Calculated properties

- (110) NiZr3N3 surface (P4/mmm), no spin: DFT (r2SCAN) surface energy 1.66 J/m²
- NbNiB (Cmcm), (131) surface, no spin: DFT (r2SCAN) surface energy 2.86 J/m²
- Li5Sr2Pd5 (Pmmm): DFT (r2SCAN) net moment 0.00 μB per atom
- Sr3Ga2O6 (P2_1): DFT (r2SCAN) volume 17.4 Å³ per atom
- CaIrZn3 (Cmcm): DFT (r2SCAN) energy of formation -0.38 eV per atom
- monoclinic Mo9O26 (P2/c): r2SCAN+U shear modulus 50 GPa, Young's modulus 128 GPa
- Mn5Ge3 (P6_3/mcm): r2SCAN+rVV10 energy of formation -0.22 eV per atom
- Ba15CdO4F24 (Cm): PBE0 density 4.81 g/cm³, energy above competing phases 59 meV/atom